DFT results

| compound | system | method | remark | lowest-formation-energy charge state with the Fermi level at the valence band edge of 4H-SiC [e] | lowest-formation-energy charge state at the 4H-SiC conduction band minimum [e] |
|---|---|---|---|---|---|
| a C vacancy near the interface of SiO2 on the polar faces of 4H-SiC | 0.6 Å into the 4H-SiC from interface 2, the C face, (000-1), of 4H-SiC against SiO2, at a site bonded to 4 Si | hybrid DFT (HSE06) | one site in one model; shallow levels aren't counted; the defect moves or rebonds away from this site | 2 | -1 |